Computed values

| Formula | Symmetry | Case | Functional | Remark | Result | expt. |
|---|---|---|---|---|---|---|
| NdTi5Sb | R3m | - | DFT-r2SCAN | - | volume 22 Å³ per atom | - |
| tetragonal ZrTi₃Mn₄Fe₄ | P-4m2 | (113) surface | DFT-r2SCAN | - | surface energy 2.4 J/m² | - |
| ScW2CoB3 | Cmcm | - | DFT-r2SCAN | the magnetic order is undecided | largest atomic moment 0.23 μB; magnetisation 0.00 T; size of the spin polarisation at Fermi level 0.00 %; lead of parallel spins over the best other order -1 meV per magnetic atom | - |
| tetragonal SmAlSF₄ | P-42m | - | r²SCAN+rVV10 | - | formation energy -3.6 eV per atom | - |
| rhombohedral Y₈Ti₅Tc₃O₂₈ | R-3m | - | r²SCAN+U | - | bulk modulus 202 GPa | - |
| GeSi2H | P-1 | - | DFT-HSE06 | - | theoretical band gap 1.7 eV | - |
| orthorhombic TiMo₂N₄ | Pbcn | - | DFT-r2SCAN | - | formation energy -1.1 eV per atom | - |
| tetragonal Ba₂V₅SbAs₄ | I4/m | double counting: fixed, bands: pbesol, kelvin: 600 | PBEsol+DMFT at 600 K with a fixed double counting, paramagnetic | - | paramagnet's gap by DMFT 0.0 eV; mass enhancement by DMFT 2.19; electronic heat capacity coefficient γ by DMFT, per formula unit 62.6 mJ/(mol K²); paramagnet's largest lasting local moment along one axis by DMFT 1.06 μB; largest instantaneous local moment along one axis by DMFT 2.16 μB | - |
| monoclinic LaSc₂Ge₃ | C2/c | - | DFT-r2SCAN | - | magnetic moment 0.0 μB per atom | - |
| triclinic Ge₂B₂O₇ | P-1 | - | DFT-r2SCAN | - | magnetic moment 0.0 μB per atom | - |
| monoclinic Nb₃Ge₅ | P2₁/c | - | DFT-r2SCAN | - | density 8.08 g/cm³; energy above competing phases 50 meV/atom; cohesive energy 5.15 eV/atom; states at Fermi level 0.34 per eV per atom | - |
| hexagonal ErMn₂ | P6₃/mmc | - | DFT-r2SCAN | - | shear modulus 45 GPa; Young's modulus 107 GPa | - |
| Mg3Mo2H18 | P-3 | - | r²SCANh | - | volume 8 Å³ per atom | - |
| cubic HfFeNi₄ | F-43m | (210) surface | DFT-r2SCAN | - | surface energy 2.5 J/m² | - |
| monoclinic ordered NiSb₀.₂₅As₀.₇₅ | P2₁/m | - | DFT-r2SCAN | - | bulk modulus 140 GPa | - |
| LiHoCdP2 | P3m1 | - | DFT-r2SCAN | - | density 5.73 g/cm³; energy above competing phases 42 meV/atom | - |
| orthorhombic YFe₅CoNi₃Si₄ | Ima2 | - | DFT-r2SCAN | - | shear modulus 58 GPa; Young's modulus 155 GPa | - |
| InSb | R-3m | - | r²SCAN+rVV10 | - | density 5.61 g/cm³; energy above competing phases 67 meV/atom; cohesive energy 2.86 eV/atom; states at Fermi level 0.00 per eV per atom | InSb (F-43m): density = 5.78 g/cm³ (300 K); InSb (zincblende, F-43m): cohesive energy = 2.8 eV per atom |
| monoclinic LiCuMgCrO₄ | P2/m | - | r²SCAN+U | - | density 4.82 g/cm³; energy above competing phases 53 meV/atom | - |
| L21 MnCo₂As | - | (110) surface | DFT-r2SCAN | - | work function 4.4 eV | - |
| orthorhombic SrLa₂CuO₅ | Pnma | - | DFT-r2SCAN | - | magnetic moment 0.0 μB per atom | - |
| Zr3Si2 | P4/mbm | - | DFT-r2SCAN | - | magnetic moment 0.0 μB per atom | - |
| monoclinic ScSn₂SbS₆ | P2₁ | - | HSE06+D3 | - | theoretical band gap 1.9 eV | - |
| Cu2Pd3Te4 | R-3m | - | r²SCAN+rVV10 | - | density 8.55 g/cm³; energy above competing phases 52 meV/atom; cohesive energy 3.74 eV/atom; states at Fermi level 0.47 per eV per atom | - |
| rhombohedral Rb₂HgP | R-3m | - | DFT-r2SCAN | - | density 4.61 g/cm³; energy above competing phases 34 meV/atom; cohesive energy 1.74 eV/atom | - |
| Mo4RhB4 | C2/m | - | DFT-r2SCAN | - | density 9.03 g/cm³; energy above competing phases 90 meV/atom; cohesive energy 6.26 eV/atom; states at Fermi level 0.44 per eV per atom | - |
| orthorhombic KAlBi | Pbcm | - | DFT-r2SCAN | - | magnetic moment 0.0 μB per atom | - |
| cubic SrAu | Pm-3m | - | r²SCAN+rVV10 | - | formation energy -0.7 eV per atom | - |
| tetragonal SrMo₂O₆ | P4/m | - | DFT-r2SCAN | - | volume 13 Å³ per atom | - |
| hexagonal TiGeSb₂S₆ | P6₃22 | nonmagnetic calculation | optB86b-vdW | - | formation energy -0.4 eV per atom | - |
| monoclinic Ca₂PdSnO₆ | P2₁/m | - | DFT-r2SCAN | - | volume 12 Å³ per atom | - |
| hexagonal W₂Mo₆OsC₉ | P-62m | - | DFT-r2SCAN | - | volume 10 Å³ per atom | - |